MnFeCoNi in Pmm2, +0.8% uniaxial strain along [100] | DFT (PBEsol) | V/N 11 Å³ per atom
wolframite-type O4ScTa | r2SCAN meta-GGA | V/N 12 Å³ per atom